Crystal & Space group & Functional & Remark & Result \\
\hline
InTlP2Se6 & No. 2 & r2SCAN+rVV10 & - & E_f -0.37 eV/atom \\
Hg3NaRb4F12 & No. 229 & r2SCAN meta-GGA & - & total DOS at the Fermi energy calculated with SOC 0.29 per eV per atom \\
RuCo2Nb & No. 123 & r2SCAN meta-GGA & - & shear modulus 116 GPa; elastic modulus (E) 294 GPa; Poisson ratio 0.27; theoretical density 9.85 g/cc; bulk modulus under hydrostatic loading 210 GPa; A_U 0.70 \\
CoRuSb4 & P2/m & r2SCAN meta-GGA & - & ruthenium 4d occupation number per atom 7.6; band center ε_4d − E_VBM of occupied Ru states -2.43 eV; cobalt 3d occupation number per atom 8.1; band center ε_3d − E_VBM of occupied Co states -1.68 eV; antimony 5s occupation number per atom 1.7; band center ε_5s − E_VBM of occupied Sb states -9.47 eV \\
Fe2Co3Al & Cmmm & r2SCAN meta-GGA & - & iron 3d density of states at the Fermi energy per eV per iron atom 0.072; cobalt 3d density of states at the Fermi energy per eV per cobalt atom 0.11; aluminum 3p density of states at the Fermi energy per eV per aluminum atom 0.21 \\
Lu2Mo3Si4 & Pnma & r2SCAN meta-GGA & - & electric field gradient V_zz at Lu -6.38 ×10²¹ V/m²; electric field gradient asymmetry η at the lutetium nucleus 0.98; absolute value of eQV_zz/h at the lutetium nucleus 538 MHz; highest ν_NQR(Lu) 103 MHz \\
Ti2NiMgO6 & No. 146 & r2SCAN+U & - & electric field gradient V_zz at Mg 0.32 ×10²¹ V/m²; electric field gradient asymmetry η at the magnesium nucleus 0.00; absolute value of eQV_zz/h at the magnesium nucleus 1.54 MHz; highest ν_NQR(Mg) 0.461 MHz; electric field gradient V_zz at Ni 0.056 ×10²¹ V/m²; electric field gradient asymmetry η at the nickel nucleus 0.00 \\
WPaRb2O6 & No. 225 & r2SCAN meta-GGA & - & bare plasma frequency ω_pl 1.72 eV; rms band velocity at the Fermi level 1.83 ×10⁵ m/s; ρ_0 × λ 32.9 ×10⁻¹⁶ Ω m²; spin polarization of the current 100 % \\
HgC12N6H8Cl2 & P-1 & r2SCAN+rVV10 & - & energy above the convex hull 347 meV/atom; atomization energy per atom 4.89 eV/atom; theoretical density 2.53 g/cc; formation energy per atom including spin-orbit coupling 0.049 eV/atom \\
CuNa3K3Br8 & No. 12 & r2SCAN+rVV10 & - & effective electron mass in the b direction 3.7 m_e; effective mass of electrons at an angle of 19° to the normal of the ab plane 8.0 m_e \\
CsAgF3 & I4/mcm & r2SCAN meta-GGA & - & bulk modulus divided by modulus of rigidity 2.18; longitudinal acoustic velocity 3.61 km/s; shear wave velocity 1.92 km/s; Debye sound velocity v_D 2.15 km/s; Debye temperature T_D 245 K; glass limit of κ_lat 0.61 W m-1 K-1 \\
CrCuNaSe3 & No. 11 & r2SCAN meta-GGA & - & total magnetic moment per atom 0.42 μ_B/atom \\
MgZr7 & Fm-3m & r2SCAN meta-GGA & - & unscreened Drude plasma frequency ħω_p 3.92 eV; energy of the lowest plasmon mode 15.55 eV; plasmonic quality factor −ε_1/ε_2 at 633 nm 0.38; solar absorptance of an opaque sample 36 %; visible light transmittance of a 10 nm film 25 %; average interband ε₂ between 800 and 2500 nm 46 \\
Ba(PF6)2 & P-4m2 & r2SCAN+rVV10 & - & 11 component of the elastic stiffness tensor in Voigt notation 21.1 GPa; 12 component of the elastic stiffness tensor in Voigt notation 20.7 GPa; 13 component of the elastic stiffness tensor in Voigt notation 16.4 GPa; 33 component of the elastic stiffness tensor in Voigt notation 18.1 GPa; 44 component of the elastic stiffness tensor in Voigt notation 5.5 GPa; 66 component of the elastic stiffness tensor in Voigt notation 7.6 GPa \\
VHfCe2N5 & No. 36 & HSE06 hybrid DFT & - & largest sphere-integrated Ce moment magnitude 0.88 Bohr magnetons; largest sphere-integrated V moment magnitude 0.21 Bohr magnetons \\
BaSn2Ge2 & I4/mmm & r2SCAN meta-GGA & - & real relative permittivity (n² − k²) at 633 nm -2.9; Im(ε) at 633 nm 25 \\
SnPt3Y & No. 107 & r2SCAN meta-GGA & - & bare plasma frequency ω_pl 4.10 eV; rms band velocity at the Fermi level 5.29 ×10⁵ m/s; ρ_0 × λ 16.2 ×10⁻¹⁶ Ω m²; lowest Drude plasma frequency 3.90 eV; ħω_p (max) 4.47 eV; product of resistivity and electron mean free path along the most favourable axis 13.7 ×10⁻¹⁶ Ω m² \\
PdIrRu & No. 156 & r2SCAN meta-GGA & - & average interband ε₂ between 800 and 2500 nm 99 \\
Hf2Zr2C3 & C2/m & r2SCAN meta-GGA & - & 400–700 nm absorption cross section per volume of a sphere in water in the small-particle limit 15 μm²/μm³; 700–1350 nm absorption cross section per volume of a sphere in water in the small-particle limit 6.8 μm²/μm³ \\
Au6Pd & No. 123 & r2SCAN meta-GGA & - & electronic density of states at the Fermi level N(E_F) 0.28 per eV per atom \\
GaGeSe3 & No. 162 & r2SCAN+rVV10 & - & average Bader volume of Ga 12.8 Å^3; average Bader volume of Ge 16.4 Å^3; average Bader volume of Se 29.9 Å^3 \\
GaZr6N4 & Cmcm & HSE06 hybrid DFT & - & calculated E_g 0.00 eV \\
Dy2Ti2O5Se2 & I4/mmm & r2SCAN meta-GGA & 4f levels left out & calculated E_g^dir 0.46 eV \\
Fe9Ge & C2/m & r2SCAN meta-GGA & - & 11 component of the elastic stiffness tensor in Voigt notation 269 GPa; 12 component of the elastic stiffness tensor in Voigt notation 131 GPa; 13 component of the elastic stiffness tensor in Voigt notation 119 GPa; 22 component of the elastic stiffness tensor in Voigt notation 317 GPa; 23 component of the elastic stiffness tensor in Voigt notation 72.6 GPa; 33 component of the elastic stiffness tensor in Voigt notation 332 GPa \\
Mn5Li4O10 & No. 2 & HSE06 hybrid DFT & - & calculated E_g 2.70 eV \\
RhTeS2 & R-3m & r2SCAN meta-GGA & - & spectral extent of optical hyperbolicity 0.42 eV; average interband ε₂ between 800 and 2500 nm 12 \\
MoNaRb2Cl6 & No. 225 & r2SCAN+U+rVV10 & - & E_f -1.90 eV/atom \\
CaAu12 & I4/mmm & r2SCAN meta-GGA & - & average Bader volume of Ca 14.4 Å^3; average Bader volume of Au 19.6 Å^3 \\
MnCdS2 & No. 156 & r2SCAN meta-GGA & - & total magnetic moment per atom 0.00 μ_B/atom \\
Sn4Cu2Ba3 & No. 12 & r2SCAN meta-GGA & metallic, and in good metals electrons carry most of the heat & bulk modulus divided by modulus of rigidity 1.71; longitudinal acoustic velocity 3.59 km/s; shear wave velocity 2.06 km/s; Debye sound velocity v_D 2.29 km/s; Debye temperature T_D 215 K; glass limit of κ_lat 0.43 W m-1 K-1 \\
Al3VHf2 & No. 166 & r2SCAN meta-GGA & - & average Bader volume of Hf 17.6 Å^3; average Bader volume of V 15.7 Å^3; average Bader volume of Al 17.7 Å^3 \\
RaAsS3 & No. 14 & r2SCAN+rVV10 & - & energy above the convex hull 1 meV/atom; atomization energy per atom 3.94 eV/atom; theoretical density 4.65 g/cc; formation energy per atom including spin-orbit coupling -1.141 eV/atom \\